DFT results

compound & symmetry & method & Im ε$_{inter}$ at ħω = 0.5 eV & Im ε$_{inter}$ at ħω = 0.75 eV & Im ε$_{inter}$ at ħω = 1 eV & Im ε$_{inter}$ at ħω = 1.25 eV & Im ε$_{inter}$ at ħω = 1.5 eV & Im ε$_{inter}$ at ħω = 2 eV \\
\hline
HfVW & Imma & r2SCAN & 70 & 54 & 40 & 35 & 27 & 34 \\